[r²SCAN] triclinic Fe8AuSe15 (P1, No. 1), (121) facet: surface energy per unit area = 0.37 J/m^2
[r²SCAN] triclinic PbZn15Si8O32 (P1, No. 1), (010) facet: surface energy per unit area = 0.75 J/m^2
[r²SCAN] monoclinic MgHf5N5 (C2/m, No. 12), (20-1) facet: surface energy per unit area = 1.63 J/m^2
[r²SCAN] cubic TaNb6Au (Pm-3, No. 200), (321) facet: surface energy per unit area = 2.47 J/m^2
[r²SCAN] orthorhombic Sr4Zr3O10 (Fmm2, No. 42), (100) facet (remark: perhaps lowered by a distortion): surface energy per unit area = 1.07 J/m^2
[r²SCAN] tetragonal TbCdSn2 (P4/mmm, No. 123), (111) facet: surface energy per unit area = 0.59 J/m^2
[r²SCAN] rhombohedral Ta8Ir (R-3, No. 148), (0001) facet: surface energy per unit area = 2.89 J/m^2
[r²SCAN] orthorhombic HfGe2 (Cmcm, No. 63), (021) facet: surface energy per unit area = 1.04 J/m^2